PBEsol predicts that a (010)-cut slab of KLi2Sb (around 14 Å in thickness, indices relative to the ordered structure's axes, outermost Li exchanged for Ag) has an ionization energy of 3.71 eV.
optB88-vdW predicts that the (110) surface plane of BaCuMnSe3 (#63) (3.8 Å thick) has an ionization energy of 4.66 eV.